GGA-PBEsol gives BaCd2 (Imma) (r2SCAN structure, axes a < b < c) an average Fermi velocity of 4.82 ×10⁵ m/s.

r²SCAN predicts that SnNiLa (Pnma, orthorhombic) (r2SCAN-optimized geometry with lattice parameters b < c < a) has an average Fermi velocity of 3.24 ×10⁵ m/s.

r²SCAN gives Ru12Sc2P7 (P-6, hexagonal) (at the r2SCAN equilibrium geometry) an average Fermi velocity of 2.30 ×10⁵ m/s.

GGA-PBEsol predicts that CaPd2P2 (I4/mmm) (r2SCAN structure) has an average Fermi velocity of 6.65 ×10⁵ m/s.

GGA-PBEsol predicts that SrPtSb (P-6m2) (r2SCAN structure) (remark: without dispersion, so weakly bound layers or chains may lie too far apart) has an average Fermi velocity of 7.18 ×10⁵ m/s.

r²SCAN predicts that SrIn2 (P63/mmc) (r2SCAN structure) has an average Fermi velocity of 5.76 ×10⁵ m/s.

r²SCAN gives Zn3Au6Sr2 (R-3c, rhombohedral) (at the r2SCAN equilibrium geometry) an average Fermi velocity of 7.15 ×10⁵ m/s.

r²SCAN predicts that antifluorite Rh2P (at the r2SCAN equilibrium geometry) has an average Fermi velocity of 9.19 ×10⁵ m/s.

r²SCAN with spin–orbit coupling predicts that CdBa (Pm-3m, cubic) (at the r2SCAN equilibrium geometry) has an average Fermi velocity of 6.75 ×10⁵ m/s.

r²SCAN gives InPd (Pm-3m, cubic) (at the r2SCAN equilibrium geometry) an average Fermi velocity of 11.8 ×10⁵ m/s.

HSE gives 1212-type Cu2CaSr2TlO7 (at the r2SCAN equilibrium geometry) an average Fermi velocity of 6.54 ×10⁵ m/s.

HSE gives RuMo2B2 (Pnnm, orthorhombic) (after r2SCAN structural relaxation, unit cell with c < a < b) an average Fermi velocity of 3.94 ×10⁵ m/s.

r²SCAN with spin–orbit coupling gives Sn2AuLi2 (I4_1/amd, tetragonal) (at the r2SCAN equilibrium geometry) an average Fermi velocity of 8.26 ×10⁵ m/s.

GGA-PBEsol predicts that AuCu3-type Pd3La (at the r2SCAN equilibrium geometry) has an average Fermi velocity of 7.81 ×10⁵ m/s.

r²SCAN predicts that Nb3SnS6 (P6_322, hexagonal) (at the r2SCAN equilibrium geometry) has an average Fermi velocity of 3.84 ×10⁵ m/s.

LAK gives CuZrSi2 (P4/nmm, tetragonal) (at the r2SCAN equilibrium geometry) an average Fermi velocity of 5.96 ×10⁵ m/s.

r²SCAN with spin–orbit coupling gives Sn13Ni4Ca7 (P4/m, tetragonal) (at the r2SCAN equilibrium geometry) an average Fermi velocity of 3.89 ×10⁵ m/s.

GGA-PBEsol predicts that Cu4Zr3Si2 (P-62m, hexagonal) (at the r2SCAN equilibrium geometry) has an average Fermi velocity of 2.63 ×10⁵ m/s.

r²SCAN with spin–orbit coupling predicts that PdSc (Pm-3m, cubic) (at the r2SCAN equilibrium geometry) has an average Fermi velocity of 7.29 ×10⁵ m/s.

GGA-PBEsol predicts that AuYGe (P6_3mc, hexagonal) (at the r2SCAN equilibrium geometry) has an average Fermi velocity of 3.72 ×10⁵ m/s.

r²SCAN with spin–orbit coupling gives NiZr4P (P4/mcc, tetragonal) (at the r2SCAN equilibrium geometry) an average Fermi velocity of 2.77 ×10⁵ m/s.

LAK gives NiBe (Pm-3m) (r2SCAN structure) (remark: the lattice has imaginary phonons at 295 K in one or more functionals) an average Fermi velocity of 6.92 ×10⁵ m/s.

GGA-PBEsol predicts that jacutingaite (Pt2HgSe3) (at the r2SCAN equilibrium geometry) has an average Fermi velocity of 4.99 ×10⁵ m/s.

GGA-PBEsol gives LuNi4Sn (F-43m) (r2SCAN structure) an average Fermi velocity of 2.73 ×10⁵ m/s.

GGA-PBEsol gives PbBa (Cmcm, orthorhombic) (after r2SCAN structural relaxation, unit cell with c < a < b) an average Fermi velocity of 5.26 ×10⁵ m/s.

r²SCAN with spin–orbit coupling gives Ni12BaB6 (R-3m, rhombohedral) (at the r2SCAN equilibrium geometry) an average Fermi velocity of 2.76 ×10⁵ m/s.

GGA-PBEsol gives In2PtSr (Cmcm, orthorhombic) (r²SCAN geometry, a < c < b setting) an average Fermi velocity of 6.62 ×10⁵ m/s.

HSE predicts that Sn6Ru4Y (I-42m, tetragonal) (at the r2SCAN equilibrium geometry) has an average Fermi velocity of 2.03 ×10⁵ m/s.

HSE predicts that Pd2SrSi2 (I4/mmm, tetragonal) (at the r2SCAN equilibrium geometry) has an average Fermi velocity of 7.57 ×10⁵ m/s.

r²SCAN with spin–orbit coupling gives Be3Nb (R-3m, rhombohedral) (at the r2SCAN equilibrium geometry) an average Fermi velocity of 4.19 ×10⁵ m/s.

GGA-PBEsol gives Zn7Mo (Fm-3m, cubic) (at the r2SCAN equilibrium geometry) an average Fermi velocity of 5.70 ×10⁵ m/s.

LAK gives Sn2Cu2Y (P4/nmm, tetragonal) (at the r2SCAN equilibrium geometry) an average Fermi velocity of 7.63 ×10⁵ m/s.